DFT results

Q: What does MACE-MPA-0 (machine-learned potential) give for La3Bi2Te [P-3m1, trigonal]?
A: The G_VRH is 25.94 GPa, the Hill Young's modulus EH is 65.90 GPa, the single-crystal elastic constant C11 is 82.85 GPa, the single-crystal elastic constant C12 is 26.90 GPa, the single-crystal elastic constant C13 is 37.01 GPa and the single-crystal elastic constant C33 is 63.75 GPa.

Task: estimate the PET-OMAD-S (machine-learned potential) result for BaAgZn2 [R3m, rhombohedral].
Answer: G_VRH 14.62 GPa, Hill Young's modulus EH 39.27 GPa, single-crystal elastic constant C11 83.61 GPa, single-crystal elastic constant C12 40.37 GPa, single-crystal elastic constant C13 20.00 GPa and single-crystal elastic constant C33 59.36 GPa

Task: estimate the r²SCAN result for LaCN2F [P21/m].
Answer: G_VRH 39.20 GPa, Hill Young's modulus EH 103.1 GPa, Poisson's ratio (Hill) 0.316, aggregate compressional wave velocity VP 5.453 km/s, transverse elastic wave velocity in the polycrystal 2.830 km/s and Debye temperature from elastic wave velocities 396.7 K

Task: estimate the PET-OMat-S (machine-learned potential) result for Zn3Si2GeC3S3 [P31m].
Answer: G_VRH 73.23 GPa, Hill Young's modulus EH 181.8 GPa, maximum zone-centre phonon frequency ω_max of the modelled cell 690.2 cm^-1, ΔE_mix vs. P3m1 ZnGeCS and P3m1 ZnSiCS -2.975 meV atom⁻¹, Poisson's ratio (Hill) 0.241 and aggregate compressional wave velocity VP 7.057 km/s

Q: What does MACE-MPA-0 (machine-learned potential) give for wurtz-stannite Ag2HgGeS4 [Pmn21, orthorhombic]?
A: The G_VRH is 14.19 GPa, the Hill Young's modulus EH is 38.92 GPa, the maximum zone-centre phonon frequency ω_max of the modelled cell is 338.1 cm^-1, the Poisson's ratio (Hill) is 0.371, the aggregate compressional wave velocity VP is 3.597 km/s and the transverse elastic wave velocity in the polycrystal is 1.629 km/s.

Task: estimate the GGA-PBEsol result for Rb2TeCl6 (rubidium hexachlorotellurate) [I4/m, tetragonal].
Answer: G_VRH 4.69 GPa, Hill Young's modulus EH 12.36 GPa, single-crystal elastic constant C11 21.42 GPa, single-crystal elastic constant C12 6.26 GPa and single-crystal elastic constant C13 8.42 GPa

Q: What does MACE-MPA-0 (machine-learned potential) give for Mn2Au10AlIn [I4/mmm, tetragonal]?
A: The G_VRH is 13.86 GPa, the Hill Young's modulus EH is 39.71 GPa, the maximum zone-centre phonon frequency ω_max of the modelled cell is 257.6 cm^-1, the Poisson's ratio (Hill) is 0.432, the aggregate compressional wave velocity VP is 2.898 km/s and the transverse elastic wave velocity in the polycrystal is 1.002 km/s.

Q: What does PET-OMat-S (machine-learned potential) give for CaCoSb2 [P4/nmm]?
A: The G_VRH is 17.12 GPa, the Hill Young's modulus EH is 46.17 GPa, the single-crystal elastic constant C11 is 111.1 GPa, the single-crystal elastic constant C12 is 48.78 GPa, the single-crystal elastic constant C13 is 25.95 GPa and the single-crystal elastic constant C33 is 62.31 GPa.